cubic CdTe (No. 216), 90-degree Shockley partial, Burgers vector 1/6⟨112⟩, line along ⟨110⟩, glide plane (111), core structure: glide set, unreconstructed, dipole array with cores 22 Å apart; r2SCAN meta-GGA (remark: the same calculation in HSE06 missed its lab check; the cell has little or no gap, so it may not be converged; bands overlap or are partly filled); highest filled level above the bulk valence band (over both cores, with a bulk gap of 1.17 eV): 1.04 eV; lowest empty level above the bulk valence band (over both cores, with a bulk gap of 1.17 eV): 1.02 eV